DFT results

With PBE, we obtain for HgZnS2 [P3m1] (+0.8% [0001] uniaxial strain) a mean transverse strain of -0.247 %.
Calculations on Sr2TiSnO6 [Fm-3m] (+1% biaxial strain in the (001) plane) with PET-MAD-S 1.6 (machine-learned potential) yield a volume of 13 Å³/atom.
Calculations on Ta3NiSi4 [Pm] (-4.5% biaxial strain in the (001) plane) with PBEsol yield a volume of 14 Å³/atom.
Calculations on RuNiSi4 [P4/mmm] with LAK yield a volume of 14 Å³/atom.